{"compound": "amorphous InGaZnO4 (cooled at 3 K/ps)", "system": "O atom (bonded to 1 In, 1 Ga and 2 Zn at 1.92 to 2.31 Å), defect-free, quenched sample 2", "method": "r²SCAN", "remark": "such values missed their lab check; a learned potential made the glass", "¹⁷O quadrupolar coupling constant C_Q [MHz]": 1.74, "EFG tensor asymmetry": 0.75}
{"compound": "amorphous phase of In-Ga-Zn-O with 3:1:1 cation stoichiometry", "system": "O atom (bonded to 4 In; 3.34 Å from the defect) at an O vacancy (charge 0; the missing O was bonded to 4 In; nearest metals In at 1.9 Å, In at 2.0 Å, In at 2.6 Å, In at 2.6 Å and In at 3.6 Å)", "method": "LAK on r2SCAN geometries", "remark": "such values missed their lab check; a learned potential made the glass", "¹⁷O quadrupolar coupling constant C_Q [MHz]": 2.52}
{"compound": "amorphous In-Zn oxide (In:Zn = 5:1)", "system": "O atom (bonded to 3 In and 1 Zn; 3.86 Å from the defect) at an O vacancy holding one H (charge +1; as H on metal; the missing O was bonded to 4 In and 1 Zn; nearest metals Zn at 1.9 Å, In at 2.4 Å, In at 2.6 Å, In at 2.8 Å and In at 2.8 Å)", "method": "LAK on r2SCAN geometries", "remark": "such values missed their lab check; a learned potential made the glass", "¹⁷O quadrupolar coupling constant C_Q [MHz]": -1.78}
{"compound": "am-Ga2O3", "system": "O atom (bonded to 3 Ga at 1.86 to 1.91 Å), defect-free, melt-quenched sample 3", "method": "HSE06 on r2SCAN geometries", "remark": "such values missed their lab check; a learned potential made the glass", "¹⁷O quadrupolar coupling constant C_Q [MHz]": 6.53}
{"compound": "amorphous phase of In-Ga-Zn-O with 2:1:1 cation stoichiometry", "system": "O atom (bonded to 3 In and 1 Zn; 3.75 Å from the defect) at an O vacancy (charge +2; the missing O was bonded to 2 In, 1 Ga and 1 Zn; nearest metals Zn at 2.2 Å, Ga at 2.4 Å, In at 2.4 Å, In at 2.6 Å and Zn at 3.5 Å)", "method": "HSE06 on r2SCAN geometries", "remark": "such values missed their lab check; a learned potential made the glass", "¹⁷O quadrupolar coupling constant C_Q [MHz]": 3.48}
{"compound": "amorphous phase of In-Ga-Zn-O with 4:1:1 cation stoichiometry", "system": "O atom (bonded to 3 In; 2.89 Å from the defect) at an O vacancy (charge +2; the missing O was bonded to 4 In; nearest metals In at 2.3 Å, In at 2.3 Å, In at 2.5 Å, In at 2.6 Å and Ga at 3.7 Å)", "method": "HSE06 on r2SCAN geometries", "remark": "such values missed their lab check; a learned potential made the glass", "¹⁷O quadrupolar coupling constant C_Q [MHz]": 5.73}